Calculated properties

compound & symmetry & case & theory & remark & result & measured \\
\hline
scandium indium selenide (ScInSe2) & Cm & - & PBEsol & - & computed band gap 0.00 eV & - \\
ZnSn4SeTe4 & I4mm & - & r²SCAN & - & density 6.279 g/cm³; mean distance to the nearest neighbour 2.921 Å; lattice constant a 4.412 Å; lattice constant c 30.69 Å; mean distance from the Zn site to its 6 nearest neighbours 3.017 Å & - \\
CdMgZnSSe2 & Cc & - & MACE-MPA-0 (machine-learned potential) & - & volume 25.6 Å³/atom & - \\
intermetallic Ni2In3 & P-3m1 & [11-20] axis strained uniaxially by -0.8% & PBEsol & without LO-TO splitting & highest zone-center phonon 210 cm-1 & - \\
SrCaLi2Sn2 & P-3m1 & - & PET-OMAD-S (machine-learned potential) & without LO-TO splitting & highest zone-center phonon 343 cm-1 & - \\
intermetallic HfCo3 & Pm-3m & - & r²SCAN & - & magnetic moment 0.71 μB/atom & HfCo3 (C15, Fd-3m): saturation moment per atom 0.09 μB \\
magnesium copper phosphide (MgCu4P2) & P42/mnm & -2.4% (001) biaxial strain, out-of-plane dimension fixed & SevenNet-0 (machine-learned potential) & - & lowest optical phonon at the zone centre (negative if imaginary) 85.05 cm⁻¹ & - \\
In4AlP4Sb & Imm2 & [010] axis strained uniaxially by -0.75% & HSE06 & - & lowest optical phonon at the zone centre (negative if imaginary) 41.30 cm⁻¹ & - \\
intermetallic LiZrIrPb & F-43m & - & DD-PBE0 & - & computed band gap 1.63 eV & - \\
calcium magnesium rhodium nitride (CaMgRh2N2) & Fmmm & - & HSE06 & - & volume 14.4 Å³/atom & - \\
NaAlSe2O8 & C2/m & - & PBEsol & - & shear modulus (Hill average) 29.87 GPa; Young's modulus (Hill average) 71.69 GPa; Poisson's ratio (Hill average) 0.200; longitudinal speed of sound in a polycrystal 4.700 km/s; transverse speed of sound in a polycrystal 2.879 km/s & - \\
Si5C4Ge & I-4 & - & r2SCAN+rVV10 & doubtful & hole mass (harmonic mean over directions) 0.622 m_e & - \\